First-principles data

crystal	symmetry	case	theory	E_rel (reference: R3 ordering, 68% unlike pairs) [meV per atom]
PtZnPb2O6	R3, #146	R3 order with 40% unlike pairs	MACE-MPA-0 (machine-learned potential)	-4.376